Computed values

We ran r²SCAN on Sr3LaP3 (Cc) (temperature: 300, doping: 20) and found that its complexity factor N_v*K* at an electron doping level of 10²⁰ cm⁻³ and T = 300 K is 5.0, its n-type power factor anisotropy at 300 K (best-axis peak over worst-axis value at the same doping) is 1.4, its p-type N_v*K* at 300 K and a carrier density of 10²⁰ cm⁻³ is 1.8 and its p-type power factor anisotropy at 300 K (best-axis peak over worst-axis value at the same doping) is 1.1.
When FrCs4AgBi2 (R-3m) (temperature: 300, doping: 20) is calculated with r²SCAN, the complexity factor N_v*K* at an electron doping level of 10²⁰ cm⁻³ and T = 300 K is 0.7, the n-type power factor anisotropy at 300 K (best-axis peak over worst-axis value at the same doping) is 1.0, the p-type N_v*K* at 300 K and a carrier density of 10²⁰ cm⁻³ is 2.7 and the p-type power factor anisotropy at 300 K (best-axis peak over worst-axis value at the same doping) is 3.0.